compound  space group  method  permittivity at 633 nm (ε1)  permittivity at 633 nm (ε2)
trigonal SrCaZn₂Ge₂  P3̄m1, No. 164  r²SCAN  13  31